Simulation summary

When In4GaAsSb4 [R3m] is calculated with PET-OMat-S (machine-learned potential), the minimum optical phonon frequency ω_min at the Γ point (imaginary modes negative) is 21.47 cm⁻¹.